According to r2SCAN meta-GGA, Li2PtAl intermetallic (space group F-43m, No. 216) has a net moment of 0.0 μB per atom.
According to r2SCAN meta-GGA, MnIr4Ga6Ge2 (space group I4122) has a net moment of 0.0 μB per atom.
According to r2SCAN+rVV10, Nd2CdTe4 (space group Fd-3m) (remark: 4f moments left out) has a net moment of 0.0 μB per atom.
According to r2SCAN meta-GGA, the actinium aluminum sulfide AcAlS3 (space group Pnma, No. 62) has a net moment of 0.0 μB per atom.
At the r2SCAN meta-GGA level, LaSn3NbW3O16 (space group P1, No. 1) shows a net moment of 0.0 μB per atom.
At the r2SCAN meta-GGA level, Ag3PS4 (space group I-42m) shows a net moment of 0.0 μB per atom.
At the r2SCAN+rVV10 level, InAlP2 (space group P-4m2) shows a net moment of 0.0 μB per atom.
At the r2SCAN meta-GGA level, Cu2CdSiO4 (space group I-42m, No. 121) shows a net moment of 0.0 μB per atom.
At the r2SCAN+U level, Na2VHO2 (space group C2/m, No. 12) shows a net moment of 0.0 μB per atom.
According to r2SCAN meta-GGA, BaAu2SiSe4 (space group I222) has a net moment of 0.0 μB per atom.
According to r2SCAN+U, FeWO3N (space group P-1, No. 2) has a net moment of 0.0 μB per atom.
At the r2SCAN meta-GGA level, MoB3As5 (space group P3m1) shows a net moment of 0.0 μB per atom.
According to r2SCAN meta-GGA, Hf3Be3C5 (space group R3m) has a net moment of 0.0 μB per atom.
According to r2SCAN meta-GGA, Cs2TeO3 (cesium tellurite) (space group P-3, No. 147) has a net moment of 0.0 μB per atom.
At the r2SCAN+rVV10 level, HgGa2Si4Se2 (space group P63/mmc) shows a net moment of 0.0 μB per atom.
According to r2SCAN meta-GGA, PdHg intermetallic (space group P6_3/mmc, No. 194) has a net moment of 0.0 μB per atom.